Crystal	Symmetry	Functional	Volume per atom [Å³ per atom]
Mo3Ti	P2/m, #10	r2SCAN	16